{"formula": "paraelectric LiNbO3", "sg": "R-3c", "case": "-1.5% biaxial strain in the (11-20) plane", "xc": "PET-OMAD-S (machine-learned potential)", "energy relative to the unstrained cell [meV/atom]": 4.570, "mean in-plane stress, positive in tension [GPa]": -4.704}